Computed values

The Sc_La defect (site 4 of 4) in La4Ba3O9 (R3, rhombohedral) (1 in 8) was studied in r²SCAN+SOC (remark: doubtful: it includes the strain energy of another functional's geometry), where its substitution energy equals -0.94 eV. Within PET-MAD-S 1.6 (machine-learned potential), CsBrF6 (R-3m, rhombohedral) is found to have a formation energy of -1.63 eV per atom. Within r2SCAN, the Fe_Rh defect in PtRh3 (Pm-3m, cubic) (1 in 24) is found to have a lattice constant a of 3.834 Å, a mean distance from the doped site to its 12 nearest neighbours of 2.694 Å and a change in volume per atom of -0.107 %. The (11-20) surface of Co2Cu5 (R-3m) (6.2 Å film) was studied in r2SCAN, where its surface energy equals 2.04 J/m². Ni6Ti7 (R-3m, rhombohedral) was studied in PBEsol, where its density of states within about 0.4 eV of the Fermi level equals 1.204 states/eV per atom, its shear modulus (Hill average) equals 76.59 GPa, its Young's modulus (Hill average) equals 199.7 GPa, its elastic constant C11 equals 310.0 GPa, its elastic constant C12 equals 96.70 GPa and its elastic constant C13 equals 116.7 GPa. Within r²SCAN+rVV10, the (001) surface of Ni2Cu (C2/c) (6.1 Å film) (remark: doubtful: it includes the strain energy of another functional's geometry) is found to have a surface energy of 2.16 J/m². SnAuSb (P213, cubic) was studied in HSE06 (remark: doubtful: it includes the strain energy of another functional's geometry), where its formation energy equals -0.09 eV per atom. Within GAM, GaV2C MAX phase (11-20) (4.4 Å film) is found to have a work function of 4.05 eV. Within HSE06, the I_Se defect (next to 3 Cr and 1 Mn) in AlCr3Mn2Se8 (R-3m, rhombohedral) (1 in 16) is found to have a calculated widest gap near the Fermi level of 0.779 eV, a calculated gap between filled and empty levels of 0.000 eV, a net spin moment of the cell of 39 μB and a largest spin moment on one atom of 4.471 μB. Within HSE06, the neutral v_O defect (site 1 of 2) in HCrO2 (Cc, monoclinic) (32-atom cell, from the pure elements) (remark: doubtful: it includes the strain energy of another functional's geometry) is found to have a formation energy of 4.35 eV. ZnCN2 (110) (I-42d, tetragonal) (12.4 Å film) was studied in r²SCAN+D3(BJ), where its surface energy equals 0.52 J/m². NiPt6FeMn (Fmm2, orthorhombic) was studied in PBEsol, where its formation energy equals -0.21 eV per atom. Within PBEsol, MnSc2C2 (C2/m, monoclinic) (remark: without LO-TO splitting) is found to have a highest zone-center phonon of 767 cm⁻¹. A (100) film of CaPt2Ga2 (about 8 Å thick (on the ordered crystal's own axes), with Eu for the outermost Ca) was studied in r2SCAN, where its magnetic moment equals 0.71 μB per atom. Within HSE06, the neutral v_N defect (site 4 of 4) in Al3GaN4 (Cc, monoclinic) (32-atom cell, from the pure elements) (remark: doubtful: it includes the strain energy of another functional's geometry) is found to have a formation energy of 5.32 eV. Within r2SCAN, Al2Pd5Y (100) (I4/mmm, tetragonal) (6.1 Å film) is found to have a surface energy of 1.59 J/m². Within r2SCAN, the neutral La_Cu defect in Ga2Cu2LaMg (C2/m, monoclinic) (24-atom cell) is found to have a density of states within about 0.4 eV of the Fermi level of 0.457 states/eV per atom. The Cr_V defect in ZnIr9V2 (P4/mmm, tetragonal) (1 in 8) was studied in PBEsol, where its substitution energy equals 1.13 eV. Zn2HgS2Te (100) (Imm2, orthorhombic) (6.0 Å film) was studied in r2SCAN, where its ionization energy equals 5.73 eV. Within r2SCAN, GaPd2CaGe (100) (P4/nmm, tetragonal) (8.3 Å film) is found to have a surface energy of 1.08 J/m². Within r²SCAN0, the Sn_P defect in AuCaP (P63/mmc, hexagonal) (1 in 8) (remark: doubtful) is found to have a net spin moment of the cell of 0.000 μB and a largest spin moment on one atom of 0.000 μB. Within vdW-DF, the Si_As defect in Ir4La2AsP3 (P-4m2, tetragonal) (1 in 4) (remark: doubtful: it includes the strain energy of another functional's geometry) is found to have a substitution energy of -1.04 eV. Within SevenNet-0 (machine-learned potential), Ag2SiTe3 (Cmc21, orthorhombic) is found to have a bulk modulus of 37 GPa. Within SevenNet-0 (machine-learned potential), polar orthorhombic ZrO2 (110) (10.9 Å film) is found to have a surface energy of 1.22 J/m². Experimentally, ZrO2 (amorphous) has a mean surface energy of 0.7 J/m² (surface enthalpy, derived from experimental data). AlNi8 (001) (I4/mmm, tetragonal) (7.0 Å film) was studied in optPBE-vdW, where its work function equals 5.04 eV. Sn3Ge2Si (010) (Cm, monoclinic) (8.6 Å film, hydrogen-capped) was studied in PBEsol, where its calculated smallest direct gap equals 1.200 eV. Within PBEsol, the (101) surface of Zr3Fe2Au (P4/mmm) (11.8 Å film) is found to have a work function of 3.87 eV. Within r²SCAN+D3(BJ), ZrI2Cl (Amm2) is found to have a volume of 36.0 Å³ per atom. ZnAgAuPt (P4mm, tetragonal) was studied in HSE06, where its calculated band gap equals 0.00 eV. MnP-type WP was studied in r²SCAN+SOC, where its density of states within about 0.2 eV of the Fermi level equals 0.367 states/eV per atom. The Fe_Zn defect in kesterite SnZnCu2S4 (1 in 4) was studied in r²SCAN+rVV10, where its net spin moment of the cell equals 4 μB and its largest spin moment on one atom equals 3.300 μB. Within r²SCAN+D3(BJ), the neutral v_Ga defect (site 2 of 3) in Ga8RhSc2 (Cmmm, orthorhombic) (33-atom cell, from the pure elements) is found to have a formation energy of 1.22 eV.